First-principles data

* half-Heusler ScNiSb in F-43m, (110) surface, 14.9 Å film: SevenNet-l3i5 (machine-learned potential) surface energy γ 1.2 J m⁻²